Calculated properties

| formula | symmetry | system | method | remark | result |
|---|---|---|---|---|---|
| (101)-oriented alpha-cristobalite SiO2 with 4.9 Q3 Si-OH surface sites per nm² | - | gain peak (mostly the O-C stretch of CH3 bonded to O) in the infrared difference spectrum (after less before, reacting groups only, field normal to the surface, 20 cm-1 line width) of the step Hf-O-H* + Ti(OMe)4 → Hf-O-Ti(OMe)3* + MeOH (earlier: HfCl4 binds at O-H and loses Cl as HCl, then H2O replaces the grafted group's Cl with OH, releasing HCl (three times)), simulation cell of 1.6 nm² | r2SCAN+rVV10 | such values missed their lab check in r2SCAN+rVV10; the product may have lower forms | harmonic wavenumber 1146 1/cm |
| the aqueous cleavage of the Si-Si bond of Si(SiH3)(OH)2-SiH3 (a cluster model of silicon) by OH⁻ | - | 6 further explicit waters, etchant at 1 mol/L, associative path | ωB97M-V/C-PCM//B3LYP-D4 | this method missed its lab check | Gibbs free energy barrier at 25 °C (largest rise from the reactants or any preceding minimum) 52.9 kJ mol⁻¹; per-bond log10 TST rate (rate in s⁻¹) for 1 M etchant at T = 25 °C 3.5 |
| P6₃mc phase of ZnO with 2.08% of its zinc atoms replaced by cerium (8.8×10²⁰ cm⁻³) | - | dopants neutral and periodically arranged, cell fixed at undoped r2SCAN, Wyckoff site symmetry m, no SOC | TASK on r2SCAN geometries | the same calculation in HSE06 missed its lab check; another form is close in energy, and other methods may prefer it; the relaxation didn't fully converge | calculated Eg(doped) − Eg(undoped), taken between host-like band edges 0.011 eV |
| wurtzite-type Ga0.67Sc0.33N(0001) capacitor with Rh-terminated RhAl(001) electrodes at zero bias | - | 8-cation-layer monodomain film, minority cations ordered in zigzag chains, sharp interfaces, CsCl-structure RhAl electrodes strained to the film lattice | PBEsol on r2SCAN+rVV10 geometries | the same calculation in r2SCAN+rVV10 missed its lab check; includes any change in the interface's bonding | change in electron Schottky barrier height on polarization reversal (P away from minus toward the electrode) 0.46 eV |
| the aqueous conversion of [Ce(SO4)(H2O)7]²⁺ (tricapped trigonal prismatic, singlet, ligand bound by 2 sulfuryl O) to [Ce(SO4)(H2O)7]²⁺ (square antiprismatic, singlet, ligand bound by 1 sulfuryl O) | - | ligand, in any protonation state: sulfate | ωB97M-V/SMD//B3LYP-D4 with no outer waters | not checked against measurements | standard Gibbs free energy change at 25 °C 3.5 kJ mol⁻¹ |
| 2H-MoS2 | P6_3/mmc, #194 | complex formed by a tantalum dopant on a molybdenum site and a chlorine dopant on a sulfur site, 2H polytype, at the measured lattice, charge 0, atom: Mo with 5 S at 2.39 to 2.41 Å and 1 Cl at 2.47 Å, 2.5 Å from the defect | HSE06 ΔSCF on r2SCAN geometries | such values missed their lab check, which had only other elements | binding-energy shift of the Mo 3d photoemission peak from its position in the defect-free material 0.09 eV |
| ZnTe | F-43m | Gd on Zn's site, with the pure elements as reservoirs | rev-vdW-DF2 with HSE06 band edges | the guest's 4f shell is frozen; not checked against measurements | formation energy with the Fermi level at midgap -0.49 eV; most stable charge state with the Fermi level at midgap 1 e |
| hafnium in place of an tantalum atom in amorphous TaB2 | - | average over sites | DFT (r2SCAN) | a learned potential made the glass | net atomic charge of Hf from Bader analysis 1.68 e; Bader atomic volume of Hf 11.6 Å³; Hf magnetic moment 0 Bohr magnetons; nearest-neighbour distance from Hf 2.28 Å |
| monoclinic ZrO2 (P21/c) alloyed with Y and W at 6.25% and 3.12% of the metal sites, respectively | - | fully relaxed, single Zr29Y2WO64 SQS | HSE06 on r2SCAN+rVV10 geometries | not checked against measurements | energy difference from the polar Pca2_1 phase, E − E(Pca2_1) -53.1 meV per formula unit |
| amorphous-phase InGaZnO4 | - | In atom (neighbours O at 2.10, 2.16, 2.21 and 2.24 Å; H at 2.16 Å; nearest metal Zn at 2.79 Å; 1.94 Å from the defect) with the most spin in its sphere at an O vacancy holding one H (charge 0; as H on metal; the missing O was bonded to 3 In and 1 Zn; nearest metals Zn at 1.8 Å, In at 1.9 Å, In at 2.3 Å, In at 2.3 Å and Ga at 3.5 Å) | LAK on r2SCAN geometries | not checked against measurements; a learned potential made the glass; it may ionize in a larger cell; the isotropic part lacks core polarization; this form is never the stable one in HSE06 | a_iso(¹¹⁵In) 4129 MHz; principal ¹¹⁵In hyperfine coupling constant of least magnitude 4049 MHz; intermediate-magnitude principal value of the ¹¹⁵In hyperfine tensor 4051 MHz; largest-magnitude principal value of the ¹¹⁵In hyperfine tensor 4287 MHz |
| H interstitial defect near the Al2SiO5–GaN(0001) interface | - | amorphous Al2SiO5 side of interface 1, 1.8 Å in, GaN Ga face (0001), bonds to 1 O when q = +1, to 1 Si when q = -1 | DFT (r2SCAN) | one site in one model; includes a wider rearrangement of the stack; not converged with the cell's size; its depth differs with its charge; the same calculation in HSE06 missed its lab check | energy of the +1/-1 transition level relative to the valence-band edge of GaN 2.27 eV |
| bare TiO2 anatase (101) surface | - | C atom (bonded to H and 2 C; one of 3 alike) of intact adsorbed pyridine, adsorbed at an areal density of 0.86/nm² | r2SCAN ΔSCF on r2SCAN+rVV10 geometries | - | C 1s binding energy (referenced to the vacuum level of the adsorbate-free surface, calibrated to one measured line) 290.88 eV |